DFT results

[r2SCAN] Al7BN8 [Cm], Pt on B's site, an ordered alloy: d_min(Pt–N), q = +3 = 1.95 Å, Pt dopant offset from the lattice site at q = +3 = 0.29 Å, d_min(Pt–N), q = +2 = 2.01 Å, Pt dopant offset from the lattice site at q = +2 = 0.31 Å, d_min(Pt–N), q = +1 = 2.06 Å, Pt dopant offset from the lattice site at q = +1 = 0.27 Å
[HSE06] anosovite-type Ta3N5, Pt atom occupying a Ta lattice site (PtTa), 8f Wyckoff site, 6 N neighbours, mean distance 2.09 Å: d_min(Pt–N), q = +3 = 2.02 Å, Pt dopant offset from the lattice site at q = +3 = 0.13 Å, d_min(Pt–N), q = -1 = 2.05 Å, Pt dopant offset from the lattice site at q = -1 = 0.11 Å, d_min(Pt–N), q = -3 = 2.01 Å, Pt dopant offset from the lattice site at q = -3 = 0.74 Å